Calculated properties

crystal  symmetry  system  theory  κ_lat,c (300 K, BTE, PBEsol) [W m-1 K-1]  measured
wurtzite-stannite Cu2CdGeS4  No. 31  temperature: 300  DFT (PBEsol)  5.35  -
Sc2GeTe4  C2/m  temperature: 300  DFT (PBEsol)  1.38  -
AgZnGaTe3  No. 20  temperature: 300  DFT (PBEsol)  3.94  -
Cu2GaAlTe4  No. 82  temperature: 300  DFT (PBEsol)  12.06  -
ZnRh2O4  Fd-3m  temperature: 300  DFT (PBEsol)  45.16  -
AgZn2InTe4  No. 121  temperature: 300  DFT (PBEsol)  4.20  -
ZnBe3Se4  No. 160  temperature: 300  DFT (PBEsol)  16.83  -
Sr3Al3Ge2SbO14  No. 150  temperature: 300  DFT (PBEsol)  2.53  -
BaZnCl4  No. 60  temperature: 300  DFT (PBEsol)  0.56  -
GaSiO3  No. 162  temperature: 300  DFT (PBEsol)  26.90  -
BaLa2PtO5  P4/mbm  temperature: 300  DFT (PBEsol)  2.45  -
ferroelectric BaAl2O4  -  temperature: 300  DFT (PBEsol)  2.04  -
epsilon-FeSi  No. 198  temperature: 300  DFT (PBEsol)  23.44  thermal conductivity 10 W/(m K) (298 K)
RbSn3As3  Pnma  temperature: 300  DFT (PBEsol)  0.29  -
ZnGaPS  No. 160  temperature: 300  DFT (PBEsol)  35.52  -
CuPdSbS3  P212121  temperature: 300  DFT (PBEsol)  2.19  -